{"formula": "amorphous In-Ga-Zn oxide (In:Ga:Zn = 1:3:2)", "case": "Ga atom (neighbours O at 1.89, 1.95, 2.01 and 2.14 Å; H at 1.58 Å; nearest metal Ga at 2.81 Å; 1.58 Å from the defect) at an O vacancy with one H 3.6 Å away (charge -1; as H on metal; the missing O was bonded to 1 Ga and 3 Zn; the metals nearest to the vacant site are Zn at 1.2 Å, Ga at 1.6 Å, Zn at 2.4 Å, Ga at 3.0 Å and Ga at 3.5 Å)", "xc": "r2SCAN", "remark": "such values missed their lab check; a learned potential made the glass; metals trap two of the electrons, and in HSE06 such forms are almost never as stable as charge +1", "quadrupole coupling C_Q of ⁷¹Ga [MHz]": -18.8, "field-gradient asymmetry η": 0.38}
{"formula": "amorphous phase of In-Ga-Zn-O with 2:1:3 cation stoichiometry", "case": "Ga atom (bonded to 4 O; 3.54 Å from the defect) at an O vacancy with one H 3.7 Å away (charge +1; as H on metal; the missing O was bonded to 3 In and 2 Zn; the metals nearest to the vacant site are Zn at 2.2 Å, In at 2.2 Å, In at 2.3 Å, In at 2.5 Å and Zn at 2.5 Å)", "xc": "r2SCAN", "remark": "such values missed their lab check; a learned potential made the glass", "quadrupole coupling C_Q of ⁷¹Ga [MHz]": -18.5, "field-gradient asymmetry η": 0.44}
{"formula": "amorphous ternary oxide containing indium and gallium in a mole ratio of 1 to 2", "case": "Ga atom (neighbours O at 1.79, 1.83, 1.86 and 1.90 Å; nearest metal Ga at 2.92 Å; 2.4 Å from the defect) at interstitial H (charge +1; as a hydroxyl; nearest metals Ga at 2.4 Å, Ga at 2.4 Å, Ga at 3.0 Å, Ga at 3.1 Å and In at 3.4 Å)", "xc": "HSE06 on r²SCAN geometries", "remark": "such values missed their lab check; a learned potential made the glass", "quadrupole coupling C_Q of ⁷¹Ga [MHz]": -16.7, "field-gradient asymmetry η": 0.38}
{"formula": "amorphous ternary oxide containing gallium and zinc in a mole ratio of 2 to 1", "case": "Ga atom (bonded to 4 O; 3.98 Å from the defect) at an O vacancy (charge +2; the missing O was bonded to 2 Ga and 2 Zn; nearest metals Ga at 2.1 Å, Ga at 2.3 Å, Zn at 2.4 Å, Zn at 2.7 Å and Ga at 3.6 Å)", "xc": "HSE06 on r²SCAN geometries", "remark": "such values missed their lab check; a learned potential made the glass; the sign means little, as η is near 1", "quadrupole coupling C_Q of ⁷¹Ga [MHz]": 18.3}
{"formula": "amorphous ternary oxide containing gallium and zinc in a mole ratio of 1 to 1", "case": "Ga atom (bonded to 4 O; 3.13 Å from the defect) at an O vacancy holding one H (charge -1; as H on metal; the missing O was bonded to 1 Ga and 3 Zn; nearest metals Ga at 1.8 Å, Zn at 2.6 Å, Zn at 2.6 Å, Zn at 2.7 Å and Ga at 2.8 Å)", "xc": "LAK on r²SCAN geometries", "remark": "such values missed their lab check; a learned potential made the glass; metals trap two of the electrons; includes a lasting rearrangement of the glass", "quadrupole coupling C_Q of ⁷¹Ga [MHz]": 14.2}
{"formula": "amorphous Ga2O3", "case": "Ga atom (neighbours O at 1.87, 1.92, 1.94 and 2.09 Å; H at 1.78 Å; nearest metal Ga at 2.91 Å; 1.78 Å from the defect) at an O vacancy holding one H (charge +1; as H on metal; the missing O was bonded to 3 Ga; nearest metals Ga at 1.8 Å, Ga at 2.2 Å, Ga at 2.3 Å, Ga at 3.1 Å and Ga at 3.6 Å)", "xc": "HSE06 on r²SCAN geometries", "remark": "such values missed their lab check; a learned potential made the glass", "quadrupole coupling C_Q of ⁷¹Ga [MHz]": -16.1, "field-gradient asymmetry η": 0.40}
{"formula": "amorphous ternary oxide containing gallium and zinc in a mole ratio of 5 to 1", "case": "Ga atom (bonded to 5 O; 3.54 Å from the defect) at an O vacancy holding two H (charge 0; as two H on metals; the missing O was bonded to 3 Ga; nearest metals Ga at 1.7 Å, Ga at 1.9 Å, Ga at 2.1 Å, Zn at 2.9 Å and Ga at 3.0 Å)", "xc": "LAK on r²SCAN geometries", "remark": "such values missed their lab check; a learned potential made the glass; the sign means little, as η is near 1", "quadrupole coupling C_Q of ⁷¹Ga [MHz]": 18.6}
{"formula": "amorphous ternary oxide containing indium and gallium in a mole ratio of 2 to 1", "case": "Ga atom (bonded to 5 O; 3.27 Å from the defect) at interstitial H (charge -1; as a hydroxyl; nearest metals Ga at 2.3 Å, Ga at 2.4 Å, In at 2.6 Å, In at 2.8 Å and Ga at 3.0 Å)", "xc": "r2SCAN", "remark": "such values missed their lab check; a learned potential made the glass; it may ionize in a larger cell; metals trap two of the electrons, and in HSE06 such forms are almost never as stable as charge +1; includes a lasting rearrangement of the glass; the sign means little, as η is near 1", "quadrupole coupling C_Q of ⁷¹Ga [MHz]": 8.0, "field-gradient asymmetry η": 0.93}
{"formula": "amorphous phase of In-Ga-Zn-O with 5:1:6 cation stoichiometry", "case": "Ga atom (bonded to 4 O at 1.83 to 1.90 Å), non-defective cell, melt-quench realization 5", "xc": "r2SCAN", "remark": "such values missed their lab check; a learned potential made the glass", "quadrupole coupling C_Q of ⁷¹Ga [MHz]": -10.3, "field-gradient asymmetry η": 0.86}
{"formula": "amorphous In-Ga-Zn oxide (In:Ga:Zn = 1:4:1)", "case": "Ga atom (bonded to 4 O; 2.76 Å from the defect) at an O vacancy (charge +2; the missing O was bonded to 2 Ga and 1 Zn; nearest metals Ga at 2.1 Å, Ga at 2.4 Å, Ga at 2.8 Å, Ga at 3.0 Å and Zn at 3.2 Å)", "xc": "HSE06 on r²SCAN geometries", "remark": "such values missed their lab check; a learned potential made the glass", "quadrupole coupling C_Q of ⁷¹Ga [MHz]": 14.3}
{"formula": "low-density a-InGaZnO4 (ρ = 5.53 g/cm³)", "case": "Ga atom (bonded to 4 O; to 5 O without the defect; 3.71 Å from the defect) at an O vacancy holding two H (charge 0; as two H on metals; the missing O was bonded to 3 In and 1 Ga; nearest metals Ga at 1.9 Å, In at 2.3 Å, In at 2.4 Å, In at 2.8 Å and Zn at 3.3 Å)", "xc": "LAK on r²SCAN geometries", "remark": "such values missed their lab check; a learned potential made the glass; includes a lasting rearrangement of the glass", "quadrupole coupling C_Q of ⁷¹Ga [MHz]": 14.7}
{"formula": "amorphous phase of In-Ga-Zn-O with 1:3:6 cation stoichiometry", "case": "Ga atom (with a share of the trapped electrons; neighbours O at 1.89, 1.92 and 1.96 Å; nearest metal Zn at 2.56 Å; 1.62 Å from the defect) at an O vacancy (charge 0; the missing O was bonded to 1 Ga and 2 Zn; nearest metals Zn at 1.3 Å, Ga at 1.6 Å, Ga at 2.8 Å, Zn at 2.9 Å and Zn at 3.4 Å)", "xc": "LAK on r²SCAN geometries", "remark": "such values missed their lab check; a learned potential made the glass", "quadrupole coupling C_Q of ⁷¹Ga [MHz]": -26.4, "field-gradient asymmetry η": 0.27}
{"formula": "amorphous In-Ga oxide (In:Ga = 1:1)", "case": "Ga atom (bonded to 5 O; 3.80 Å from the defect) at interstitial H (charge -1; as H on metal; nearest metals Ga at 1.5 Å, Ga at 1.7 Å, Ga at 2.9 Å, In at 3.0 Å and In at 3.3 Å)", "xc": "LAK on r²SCAN geometries", "remark": "such values missed their lab check; a learned potential made the glass; usually not the lowest form at this charge", "quadrupole coupling C_Q of ⁷¹Ga [MHz]": -15.1}
{"formula": "amorphous phase of In-Ga-Zn-O with 1:2:1 cation stoichiometry", "case": "Ga atom (neighbours O at 1.87, 1.87, 1.89, 2.01 and 2.16 Å; nearest metal Zn at 2.83 Å; 2.48 Å from the defect) at an O vacancy (charge +2; the missing O was bonded to 2 Ga and 1 Zn; nearest metals Ga at 2.5 Å, Zn at 2.7 Å, Ga at 2.7 Å, Ga at 2.9 Å and Ga at 3.1 Å)", "xc": "HSE06 on r²SCAN geometries", "remark": "such values missed their lab check; a learned potential made the glass", "quadrupole coupling C_Q of ⁷¹Ga [MHz]": 33.1, "field-gradient asymmetry η": 0.70}
{"formula": "amorphous phase of In-Ga-Zn-O with 5:1:3 cation stoichiometry", "case": "Ga atom (bonded to 4 O; to 5 O without the defect; 3.18 Å from the defect) at interstitial H (charge -1; as a hydroxyl; nearest metals Zn at 2.4 Å, Zn at 2.5 Å, In at 2.7 Å, In at 3.0 Å and Zn at 3.1 Å)", "xc": "r2SCAN", "remark": "such values missed their lab check; a learned potential made the glass; it may ionize in a larger cell; metals trap two of the electrons, and in HSE06 such forms are almost never as stable as charge +1; the sign means little, as η is near 1", "quadrupole coupling C_Q of ⁷¹Ga [MHz]": -11.6, "field-gradient asymmetry η": 0.94}
{"formula": "amorphous ternary oxide containing indium and gallium in a mole ratio of 1 to 5", "case": "Ga atom (bonded to 5 O at 1.90 to 1.98 Å), non-defective cell, melt-quench realization 6", "xc": "HSE06 on r²SCAN geometries", "remark": "such values missed their lab check; a learned potential made the glass", "quadrupole coupling C_Q of ⁷¹Ga [MHz]": 13.5}